Calculated properties

At the transition-state theory on optB88-vdW//r2SCAN+rVV10 level, the reaction Hf(OtBu)4 → Hf(OtBu)3* + OtBu* (Hf(OtBu)4 = tetrakis(tert-butoxo)hafnium) at a full inhibitor layer of butanethiol (bound by BuSH → C4H9S* + ½ H2; 6.1 per nm²) on bare W(110) (1.48 nm² cell, gas at 10 Pa) (remark: not checked against measurements; a surface atom is drawn up, over an unknown barrier; from a constrained structure, not a true saddle; with estimated vibrations) shows a log10 of the forward rate constant from the adsorbed state (s⁻¹) at 250 °C of -86.3.
According to transition-state theory on HSE06-D3(BJ)//r2SCAN+rVV10, the reaction [C2H3O2]* + HfCpCl3 → Cl* + [C2H3O2]Hf(C5H5)Cl2* (HfCpCl3 = trichloro(cyclopentadienyl)hafnium) at a full inhibitor layer of acetic acid (bound by AcOH + OH* → C2H3O2* + H2O; 6.7 per nm²), less one molecule per cell, on amorphous HfO2 with 6.7 OH/nm² (cell footprint 1.19 nm², gas pressure set to 10 Pa) (remark: not checked against measurements; an unconfirmed saddle; one patch of a glass that a learned potential made; other bonds change too; with estimated vibrations) has a log10 of the forward rate constant from the adsorbed state (s⁻¹) at 250 °C of -0.1.
According to transition-state theory on HSE06-D3(BJ)//r2SCAN+rVV10, the reaction OH* + Si(nBu)(OH)3 → C4H11O3Si* + H2O (Si(nBu)(OH)3 = butyltrihydroxysilane) on amorphous SiO2 with 4.1 OH/nm² (cell footprint 1.45 nm², gas pressure set to 10 Pa) (remark: r2SCAN+rVV10 missed its lab check on sticking probabilities; a higher saddle may lie on the way; one patch of a glass that a learned potential made; the adsorbed and transition states count from slightly different forms of the surface; the reference surface relaxed to a lower form; the slab has a lower form) has a log10 of the forward rate constant from the adsorbed state (s⁻¹) at 250 °C of -1.5.
According to transition-state theory on ωB97M-V//r2SCAN+rVV10, the reaction O-[C3H9Si]* + HfCl4 → O-HfCl3* + [C3H9Si]Cl at a full inhibitor layer of (dimethylamino)trimethylsilane (bound by SiMe3(NMe2) + H* → SiC3H9* + C2H7N; 2.8 per nm²), less one molecule per cell, on wurtzite ZnO(0001) surface hydroxylated with 5.6 OH/nm² at bridging sites (cell footprint 1.44 nm², gas pressure set to 10 Pa) (remark: not checked against measurements; an unconfirmed saddle; the polar slab has an unscreened field; with estimated vibrations) has a log10 of the forward rate constant from the adsorbed state (s⁻¹) at 250 °C of -10.7.
At the transition-state theory on rev-vdW-DF2//r2SCAN+rVV10 level, the reaction HfCp(NMe2)3 → Hf(C5H5)(NMe2)2* + NMe2* (HfCp(NMe2)3 = (cyclopentadienyl)tris(dimethylamido)hafnium) at a full inhibitor layer of octylphosphonic acid (bound by OctPO3H2 → PC8H18O3* + ½ H2; 5.7 per nm²), less one molecule per cell, on bare Ru(0001) (1.57 nm² cell, gas at 10 Pa) (remark: not checked against measurements; a surface atom is drawn up, over an unknown barrier; from a constrained structure, not a true saddle; the reference layer relaxed to a lower form; with estimated vibrations) shows a log10 of the forward rate constant from the adsorbed state (s⁻¹) at 250 °C of -69.0.
At the transition-state theory on optB88-vdW//r2SCAN+rVV10 level, the reaction O-H* + MoO2Cl2 → O-MoO2Cl* + HCl at a full inhibitor layer of octylphosphonic acid (bound by OctPO3H2 → OctPO3H2*; 4.5 per nm²) on amorphous Al2O3 with 7.2 OH/nm² (cell footprint 1.11 nm², gas pressure set to 10 Pa) (remark: not checked against measurements; an unconfirmed saddle; one patch of a glass that a learned potential made; the reference layer relaxed to a lower form; the slab has a lower form; with estimated vibrations) shows a log10 of the forward rate constant from the adsorbed state (s⁻¹) at 400 °C of -5.6.
At the transition-state theory on optB88-vdW//r2SCAN+rVV10 level, the reaction GaCl3 → GaCl2* + Cl* at a full inhibitor layer of butanethiol (bound by BuSH → C4H9S* + ½ H2; 5.6 per nm²), less one molecule per cell, on clean TiN(100) (cell footprint 1.78 nm², gas pressure set to 10 Pa) (remark: not checked against measurements; from a constrained structure, not a true saddle; other bonds change too; the reference layer relaxed to a lower form; the top may be a constrained point on the way into the layer; with estimated vibrations) shows a log10 of the forward rate constant from the adsorbed state (s⁻¹) at 250 °C of 6.6.
According to transition-state theory on rev-vdW-DF2//r2SCAN+rVV10, the reaction Ru(tmm)(CO)3 → Ru(CO)3* + tmm* (Ru(tmm)(CO)3 = tricarbonyl(trimethylenemethane)ruthenium) at a full inhibitor layer of p-toluidine (bound by toluidine → C7H8N* + ½ H2; 4.0 per nm²) on Cu(111) (clean surface) (cell footprint 1.48 nm², gas pressure set to 10 Pa) (remark: not checked against measurements; a surface atom is drawn up, over an unknown barrier; from a constrained structure, not a true saddle; its electronic state is in doubt; with estimated vibrations) has a log10 of the forward rate constant from the adsorbed state (s⁻¹) at 250 °C of -22.8.
According to transition-state theory on rev-vdW-DF2//r2SCAN+rVV10, the reaction [C5H14NSi]* + Si(OH)(OtBu)3 → OH* + [C5H14NSi]Si(OtBu)3* (Si(OH)(OtBu)3 = tris(tert-butoxy)(hydroxy)silane) at a full inhibitor layer of (dimethylamino)trimethylsilane (bound by SiMe3(NMe2) → SiC5H14N* + ½ H2; 2.0 per nm²) on bare Mo(110) (1.54 nm² cell, gas at 10 Pa) (remark: not checked against measurements; from a constrained structure, not a true saddle; with estimated vibrations) has a log10 of the forward rate constant from the adsorbed state (s⁻¹) at 250 °C of -23.9.